compound  space group  case  theory  remark  result
the transition state of the gas-phase reaction RuCp2 + Si(NH2)(OSiH3)3 → Ru(NH2)Cp + Si(OSiH3)3(cyclo[CHCHCHCHCH])  -  singlet path, step 2 of 2; second reactant: a molecular model of an amino group on oxide; surface modeled: silicon oxynitride  ωB97X-D3(BJ)  another of the model's groups binds in the highest saddle, which may lie too low  Ru–C distance (bond broken in the reaction) 2.17 Å; bond order (Mayer) of the Ru–C bond broken on going from reactants to products 1.22; Si–N distance (bond broken in the reaction) 2.87 Å; bond order (Mayer) of the Si–N bond broken on going from reactants to products 0.05; Ru–N distance (bond formed in the reaction) 2.07 Å; Mayer bond order for the ruthenium–nitrogen bond established in the course of the reaction 0.66
near-interface H interstitial in Si4O5N2/Si(001)  -  within amorphous Si4O5N2, 0.0 Å off interface 1, attached to 1 Si in charge state q = +1, to 1 Si in charge state q = -1  DFT-HSE06  one site in one model; includes a wider rearrangement of the stack; its rebonding leaves an atom further out short of a bond; not converged with the cell's size; this method missed its lab check  effective electron correlation energy, U_eff, of the defect in charge state 0 0.20 eV
GaAs(110) fully covered by OH on the top Ga sites and H on the top As sites, one per site  -  reaction O-H* + WF6 → O-WF5* + HF (first ligand exchange), 1.35 nm² surface cell  transition-state theory on r²SCAN+rVV10  this method missed its lab check on barriers  base-10 logarithm of the per-site rate (s⁻¹, per free site) of barrier crossing from the gas at 1 Torr and 200 °C 2.1; base-10 logarithm of the per-site rate (s⁻¹, per free site) of barrier crossing from the gas at 1 Torr and 300 °C 1.8; base-10 logarithm of the per-site rate (s⁻¹, per free site) of barrier crossing from the gas at 1 Torr and 400 °C 1.5; log10 of the surface reaction rate constant in s⁻¹, starting from the adsorbed state, at 100 °C 1.0; log10 of the surface reaction rate constant in s⁻¹, starting from the adsorbed state, at 200 °C 3.6; log10 of the surface reaction rate constant in s⁻¹, starting from the adsorbed state, at 300 °C 5.3
BF3(ads) on bare monoclinic-phase HfO2(001)  -  intact molecule, surface coverage 0.95 nm^-2  r²SCAN+rVV10  not checked against measurements; partly dissociated, with a bond stretched by over 18%; the surface is metastable, as it has a lower form; at best metastable, as a reacted form is lower in r2SCAN+rVV10; a bond of the surface opens  adsorption energy, defined as E(adsorbate/surface) − E(surface) − E(free adsorbate) -3.11 eV
the reaction MoOCl4* → MoOCl3* + Cl* on Si-terminated Mo3Si(110) precovered with 17.7 Mo per nm²  -  1.35 nm² cell  r²SCAN+rVV10//rev-vdW-DF2  the same calculation in rev-vdW-DF2 missed its lab check on clean surfaces' barriers  transition-state level on the energy profile, with the gas-phase reactant as zero -8.37 eV; coverage-induced shift of the transition-state energy from its clean-surface value, both relative to the gas phase -4.76 eV
fragmentation of adsorbed Al(CH3)3Cl into Al(CH3)2Cl and CH3 adspecies on Al-terminated Ni2Al3(10-11)  -  -  RPBE//rev-vdW-DF2  this method puts whole depositions too far uphill  ΔE_rxn (species adsorbed separately) -0.72 eV
amorphous Ga2O3  -  12 O atoms (those within 4 Å of the defect) at an O vacancy (charge 0; the missing O was bonded to 3 Ga; nearest metals Ga at 1.4 Å, Ga at 1.7 Å, Ga at 2.5 Å, Ga at 3.3 Å and Ga at 3.4 Å)  DFT-r2SCAN  not checked against measurements; a learned potential made the glass  mean O 1s binding energy shift in the initial-state approximation, relative to the same atoms without the defect -0.05 eV
amorphous Ga-Zn oxide (Ga:Zn = 1:5)  -  O atom (bonded to 1 Ga and 3 Zn at 1.82 to 2.13 Å), defect-free, quenched sample 3  LAK on r²SCAN geometries  such values missed their lab check; a learned potential made the glass  ¹⁷O QCC (C_Q) -1.60 MHz
Zn on Ti's site in amorphous Ru50Ti50  -  mean over sites  RPBE on r²SCAN geometries  not checked against measurements; a learned potential made the glass; only 1 site gave a value; sites were chosen for an easy hop of the host's atom  dopant–vacancy pair binding energy, adjacent Ti vacancy, positive if attractive 0.02 eV; Em (hop into adjacent Ti vacancy) 0.85 eV
reaction of H3O⁺(aq) with the GeO2 model cluster Ge(OH)3-OGe(OH)3 that hydrolyzes the Ge–O bond  -  extra explicit waters: 6, etchant: 1 M, mechanism: associative, path: alternative to the lowest found  r²SCAN-D4/SMD//B3LYP-D4  this method missed its lab check; probably too high, as the hydronium must stay beside the bond  Δ‡G at 25 °C (greatest increase from the reactants or any preceding local minimum) 47.3 kJ mol⁻¹
Pca2_1 HfO2:Sr with 3.12% Sr on the cation sublattice and 1.56% compensating plus 3.12% uncompensated V_O on the O sublattice  -  zero stress, single Hf31SrO61 SQS, single domain, axis 1 ∥ long axis, axis 3 ∥ P (fluorite reference)  DFT (LDA)  not checked against measurements  piezoelectric stress constant e33 -1.65 C/m2; piezoelectric stress constant e31 -1.00 C/m2; piezoelectric stress constant e32 -1.33 C/m2; piezoelectric stress constant e15 -0.11 C/m2; piezoelectric stress constant e24 0.62 C/m2
wurtzite AlN  P63mc  Hf on Al's site next to Ti on Al's site, charge +1, spin 1/2, about Cs symmetry, nucleus: Al with 4 N at 1.87 to 1.90 Å, 3.17 Å from the atom with the most spin, mean of 2 alike  r²SCAN on HSE06 geometries  -  ²⁷Al nuclear quadrupole coupling constant (NQCC) 2.04 MHz; net spin within the atom's Voronoi cell 0.003 electrons
dissociation of adsorbed CH3CH2OH into adsorbed CH3CH2O and H on CH2CHCHCH2-precovered Mo(110) (1.8 CH2CHCHCH2 per nm²)  -  surface cell area 1.12 nm²  r²SCAN+rVV10//rev-vdW-DF2  the same calculation in rev-vdW-DF2 missed its lab check on clean surfaces' barriers; the layer has a lower arrangement that the search missed; any barrier to entering the layer is left out  transition-state level on the energy profile, with the gas-phase reactant as zero -0.70 eV
BN  F-43m  complex of O incorporated on the N sublattice and a missing N atom, charge +1, spin 1/2, about Cs symmetry, nucleus: B with 4 N at 1.54 to 1.57 Å, 3.92 Å from the atom with the most spin, mean of 2 alike  DD-PBE0 on HSE06 geometries  this charge is never the stable one  isotropic hyperfine parameter a for ¹¹B 6.69 MHz; axial part b of the boron-11 hyperfine tensor (where A∥ = a + 2b) 1.33 MHz; e²qQ/h for ¹¹B -0.06 MHz; net spin within the atom's Voronoi cell 0.009 electrons
baddeleyite (O2Zr)  -  complex of Ta incorporated on the Zr sublattice and Y incorporated on the Zr sublattice, charge 0, atom: O with 1 Ta at 1.91 Å, 1 Zr at 2.19 Å and 1 Y at 2.23 Å, 1.9 Å from the defect  DFT-r2SCAN  -  QTAIM atomic charge of O in the ground state -1.25 e; defect-induced change in the Bader charge on oxygen 0.05 e
amorphous mixed oxide of indium, gallium and zinc in the atomic proportions 2:1:2  -  O atom (bonded to 1 In, 1 Ga and 2 Zn; 3.38 Å from the defect) at interstitial H (charge -1; as a hydroxyl; nearest metals In at 2.7 Å, Zn at 2.7 Å, Zn at 2.7 Å, Ga at 2.9 Å and Zn at 3.0 Å)  DFT-r2SCAN  not checked against measurements; a learned potential made the glass; metals trap two of the electrons, and in HSE06 such forms are almost never as stable as charge +1; includes a lasting rearrangement of the glass; without the cell's charged background, about 0.2 eV higher per unit of positive charge; with the core hole its sign may differ  O 1s BE shift (initial state only) vs. mean O BE of the defect-free film -0.02 eV; initial-state ΔBE(O 1s) vs. the same atom without the defect -0.09 eV
the gas-phase protolysis TaBr5 + CH3SH → Ta(CH3S)Br4 + HBr  -  -  PBE0-D3(BJ)//ωB97X-D3(BJ)  the same calculation in ωB97M-V missed its lab check on transition metals' reaction enthalpies  ΔHr(T = 298 K) 14.2 kJ mol⁻¹
O vacancy near the o-Hf0.5Zr0.5O2(100)/a-SiO2 interface  -  5.7 Å deep in a-SiO2, measured from interface 1  DFT-HSE06  one site in one model; shallow levels aren't counted; includes a wider rearrangement of the stack  stable charge q for EF at the VBM of orthorhombic Hf0.5Zr0.5O2 2 e; favored charge state at EF = EC of orthorhombic Hf0.5Zr0.5O2 0.00 e
gallium-doped wurtzite Zn0.67Mg0.33O (4.17% of the cation sites) with 2.08% compensating cation vacancies  -  zero stress, one Zn29Mg16Ga2O48 special quasirandom structure (SQS)  DFT-HSE06  not checked against measurements  k_t² 11.8 %
solid C9H20BN (SMILES [BH3-][N+]12CCCCC1CCCC2)  -  crystalline molecular solid, Pnma symmetry, primitive-cell Z = 4  rev-vdW-DF2  -  average B–N bond length 1.631 Å; nearest B–H distance between neighboring molecules 2.50 Å; shortest intermolecular d(H···H) 2.25 Å; nearest C–B distance between neighboring molecules 3.55 Å
lone Sb adatom at a square-microfaceted A step on Au(111)  -  -  transition-state theory on RPBE with r²SCAN+rVV10's prefactor  the same calculation in r2SCAN+rVV10 missed its lab check on barriers  adatom jump rate per path on the terrace at 25 °C 2.1e+10 s⁻¹; adatom jump rate per path on the terrace at 100 °C 5.5e+10 s⁻¹
vapor-phase conversion of WH2Cl4 and SiH4 into WH3Cl3 and SiH3Cl by exchange of ligands  -  -  ωB97X-D3(BJ)  -  reaction entropy ΔSr (298 K, 1 bar) 11.4 J/(mol K); reaction zero-point energy change ΔE_ZPE 5.8 kJ mol⁻¹
amorphous In-Zn oxide (In:Zn = 1:2)  -  O atom (bonded to 1 In and 3 Zn; 2.96 Å from the defect) at an O vacancy with one H 2.6 Å away (charge -1; as H on metal; the missing O was bonded to 2 In and 1 Zn; the metals nearest to the vacant site are Zn at 1.7 Å, In at 1.7 Å, In at 1.9 Å, In at 3.2 Å and Zn at 3.7 Å)  HSE06 on r²SCAN geometries  such values missed their lab check; a learned potential made the glass; metals trap two of the electrons, and in HSE06 such forms are almost never as stable as charge +1  ¹⁷O QCC (C_Q) -2.72 MHz
MgO  -  complex of Al incorporated on the Mg sublattice and the H interstitial, charge 0, Cs symmetry, local vibrational mode: the 2nd highest of 4  PBEsol at r²SCAN's lattice  -  harmonic vibrational frequency (78-site supercell, single k-point) 1678 cm^-1
H interstitial near the interfaces of a Hf0.5Zr0.5O2/SiO2/Si(001) gate stack  -  1.3 Å into the amorphous SiO2 film, measured from interface 1 (top (001) surface of Si in contact with SiO2), bonds to Si: 1 at charge +1, 1 at charge -1  DFT-r2SCAN  one site in one model; its rebonding leaves an atom further out short of a bond; not converged with the cell's size; its depth differs with its charge; the same calculation in HSE06 missed its lab check  Et − Ev (0/-1), Si 0.36 eV
the reaction SiH3N(CH3)2* → SiH2N(CH3)2* + H* on Si-terminated tetragonal MoSi2(112) precovered with 19.4 Mo per nm²  -  1.24 nm² cell  harmonic transition-state theory on rev-vdW-DF2  this method missed its lab check on clean surfaces' barriers; the surface itself rearranges; the layer rearranges into a lower form than its reference; the barrier may be far too high, as the top wasn't joined to the reactant; no saddle, as the path falls straight to the products; may be too fast, as any rise to the separated fragments isn't counted; further bonds break past the saddle  log10 of the reaction probability per gas-surface collision at 300 °C 0.0
6-atom Fe cluster on α-SiO2(101) (cristobalite) with a surface F density of 4.9 nm⁻²  -  most stable cluster geometry obtained, surface reaction not included  HSE06+D3(BJ)//r²SCAN+rVV10  the same calculation in r2SCAN+rVV10 missed its lab check; rests on an intact structure that is metastable against reacting with the surface  E_4 + E_2 − EN (adsorbed clusters, N the total number of atoms) 4.03 eV
Cu substituting for Sc at the coincidence interface of Al3Sc(111) with N-terminated WC-type TaN(0001)  -  substituting on the most compressed Sc site, one solute atom per 0.87 nm², matched at 1:4 surface cells, rotated by 0°, TaN strained by -1.6% and -1.6%  DFT-r2SCAN  not checked against measurements; an idealized interface, with no sites tried inside the TaN  solute segregation energy, referenced to a substitutional site in bulk Al3Sc (negative values favour segregation) -0.56 eV
aqueous reaction in which HCl breaks the Sn-O bond of the Sn(CH3)2(OH)-OSn(OH)2CH3 cluster (a model for a tin-oxo metal oxide resist)  -  3 additional explicit water molecules, 1 M preassociated etchant, incoming ligand binds to the metal first  LC-ωPBE-D3(BJ)/SMD//B3LYP-D4  this method missed its lab check; no saddle was found, so a constrained structure stands in for it; includes the metal's uptake of water; the metal may hold too few waters; forms with a further bridge, which can be much lower, were left out  Gibbs free energy of TS2 (Sn–O bond cleavage) relative to the separated reactants at 25 °C -31.9 kJ mol⁻¹
reaction Ir(C2H4)2(acac)* + O* → Ir(CH3C(O)CC(CH3)O)(C2H4)2* + OH* on Ir(111) precovered with 7.4 O per nm²  -  1.61 nm² cell, acac: acetylacetonate  harmonic transition-state theory on rev-vdW-DF2  this method missed its lab check on clean surfaces' barriers; may be too fast, as any rise to the separated fragments isn't counted  log10 of the forward rate coefficient in s⁻¹ per surface site at 200 °C, for unit coverages of the reactants 0.1; log10 of the forward rate coefficient in s⁻¹ per surface site at 300 °C, for unit coverages of the reactants 2.4; log10 of the forward rate coefficient in s⁻¹ per surface site at 400 °C, for unit coverages of the reactants 4.0
vapor-phase conversion of InH2F and BH3 into InH3 and BH2F by exchange of ligands  -  -  PW6B95-D3(BJ)//ωB97X-D3(BJ)  not checked against measurements  ΔHr(T = 298 K) -74.2 kJ mol⁻¹
gaseous RhCp(CO)(OH2)  -  name: aqua(carbonyl)(cyclopentadienyl)rhodium  G0W0@ωB97X-D3(BJ)//ωB97X-D3(BJ)  not checked against measurements  negative of the energy of occupied level 19 relative to vacuum, counted from the highest, degenerate levels grouped 22.3 eV; negative of the energy of occupied level 20 relative to vacuum, counted from the highest, degenerate levels grouped 26.7 eV; negative of the energy of occupied level 21 relative to vacuum, counted from the highest, degenerate levels grouped 33.5 eV